We ran HSE06 on r2SCAN geometries on gallium nitride in P6$_3$mc, No. 186 (wurtzite structure, under a constant hydrostatic tension of 2 GPa, in tension along [2-1-10], other stresses relaxed, stress and strain counted from the hydrostatic state) (remark: not checked against measurements) and found that its ideal tensile strength estimated at the r2SCAN peak strain is 39.5 GPa.